Simulation summary

* rutile SnO2, (110) biaxial strain, ε = +2.4%: PET-MAD-S 1.6 (machine-learned potential) (remark: without LO-TO splitting) highest phonon wavenumber at q = 0 (without LO–TO splitting) 727 cm⁻¹ [experiment: unstrained SnO2 (rutile, P42/mnm): highest zone-centre phonon = 776 cm⁻¹ (single crystal, B2g, Raman)]
* Cd2ZnN2 (I4/mmm, tetragonal): PET-MAD-S 1.6 (machine-learned potential) (remark: without LO-TO splitting) highest phonon wavenumber at q = 0 (without LO–TO splitting) 670 cm⁻¹